First-principles data

| Formula | Symmetry | System | Functional | Remark | Magnetization M [μB per atom] |
|---|---|---|---|---|---|
| B20 manganese monosilicide | P2_13 | (001) face, 9.0 Å thick film | LDA | - | 0.71 |
| B20-type manganese monogermanide | - | (001) face, 9.5 Å thick film | GGA-PBE | - | 1.15 |
| RhCo | P-6m2 | (11-20) surface, 5.2 Å film | vdW-DF-cx | - | 1.33 |
| TiCrV2O8 | C2/m | - | LDA | - | 0.17 |
| NiFe | - | (101) film, about 8 Å thick | GGA-PBEsol | - | 1.72 |
| InTiF4 | P-43m | (110) face, 7.2 Å thick film | GGA-PBE | - | 0.17 |
| Fe3InC | Pm-3m | - | GGA-PBE | - | 0.81 |
| CrSe (chromium(II) selenide) | P6_3/mmc | (11-20) face, 5.5 Å thick film | GGA-PBEsol | not the ground state | 1.69 |
| MnNiAl2 | P4/mmm | (110) face, 5.9 Å thick film | LDA | - | 0.65 |
| FePt2Ni2 | R-3m | (10-11) face, 6.9 Å thick film | GGA-PBEsol | - | 0.89 |
| L12 Fe3Pt | Pm-3m | (111) surface, 4.2 Å film | WC | - | 2.22 |
| GdAlO3 (gadolinium aluminate) | R-3c | - | r²SCAN+rVV10 | - | 1.40 |
| FeAlF5 | Immm | (100) face, 7.2 Å thick film | vdW-DF-C09 | - | 0.57 |
| Cr2CN | P-3m1 | (0001) face, 8.1 Å thick film | r²SCAN | - | 0.94 |
| CoAs | Pnma | (001) surface, 8.8 Å film | LDA | - | 0.00 |
| Fe2As (diiron arsenide) | P4/nmm | - | GGA-PBEsol | - | 1.05 |